formula & case & theory & remark & result \\
\hline
GeSe₂ in the amorphous state & one He atom, diffusion bottleneck in a single cell, its center 2.21 Å from the closest atom of the guest-free glass, closest contact d(He–Se) = 2.81 Å & transition-state theory on r²SCAN+rVV10 & not checked against measurements; a learned potential made the glass; uncertain by an order of magnitude or more; a real film may be far more permeable & log₁₀[P/(mol m⁻¹ s⁻¹ Pa⁻¹)] (that cell, dilute gas, 25 °C) -18.7; log₁₀[P/(mol m⁻¹ s⁻¹ Pa⁻¹)] (that cell, dilute gas, 200 °C) -16.6; log₁₀[P/(mol m⁻¹ s⁻¹ Pa⁻¹)] (that cell, dilute gas, 400 °C) -15.5 \\
glassy SiO_x at x = 1.75 (Si₄₀O₇₀ structural model) & one triplet O2 molecule & transition-state theory on r²SCAN on r²SCAN+rVV10 geometries & not checked against measurements; the glass is a bond-switching model; the search can miss sites where the gas takes an electron or reacts; uncertain by an order of magnitude or more; a real film may be far more permeable & log10 permeability in mol/(m s Pa) at 200 °C (dilute-gas limit, median of 5 cells) -25.9; log10 permeability in mol/(m s Pa) at 400 °C (dilute-gas limit, median of 5 cells) -22.6; log10 permeability in mol/(m s Pa) at 900 °C (dilute-gas limit, median of 5 cells) -19.2 \\
As₂Se₃ in the amorphous state & one CO2 molecule & transition-state theory on r²SCAN+rVV10 & not checked against measurements; a learned potential made the glass; uncertain by an order of magnitude or more; a real film may be far more permeable; in some cells a lower path may be missing, or the top is approximate, as no saddle converged & log10 permeability in mol/(m s Pa) at 25 °C (dilute-gas limit, median of 5 cells) -31.3; log10 permeability in mol/(m s Pa) at 200 °C (dilute-gas limit, median of 5 cells) -25.5; log10 permeability in mol/(m s Pa) at 400 °C (dilute-gas limit, median of 5 cells) -22.4 \\
amorphous GeO2 & one N2 molecule, at one cell's bottleneck, in a ring of 8 Ge and 8 O atoms, centred 1.38 Å from the nearest atom of the undisturbed glass, closest contact N to O 2.63 Å & transition-state theory on r²SCAN+rVV10 & not checked against measurements; a learned potential made the glass; bonds of the glass change; uncertain by an order of magnitude or more; a real film may be far more permeable & log₁₀[P/(mol m⁻¹ s⁻¹ Pa⁻¹)] (that cell, dilute gas, 25 °C) -37.9; log₁₀[P/(mol m⁻¹ s⁻¹ Pa⁻¹)] (that cell, dilute gas, 200 °C) -29.4; log₁₀[P/(mol m⁻¹ s⁻¹ Pa⁻¹)] (that cell, dilute gas, 400 °C) -25.1 \\
HfAl₂O₅ in the amorphous state & one triplet O2 molecule & transition-state theory on r²SCAN+rVV10 & not checked against measurements; a learned potential made the glass; the search can miss sites where the gas takes an electron or reacts; for the intact gas, which may also react with the glass; uncertain by an order of magnitude or more; a real film may be far more permeable; in some cells the gas is partly an ion, which semilocal DFT favours, or the barrier is only a lower bound for its path, or a lower path may be missing, or some of the gas's spin passes to the glass, or one of the path's saddles is unconfirmed, so the barrier may be too low, or what the saddle joins is unconfirmed, or the top is approximate, as no saddle converged, or another electronic state may be lower & log10 permeability in mol/(m s Pa) at 25 °C (dilute-gas limit, median of 5 cells) -74.9; log10 permeability in mol/(m s Pa) at 200 °C (dilute-gas limit, median of 5 cells) -53.0; log10 permeability in mol/(m s Pa) at 400 °C (dilute-gas limit, median of 5 cells) -41.9 \\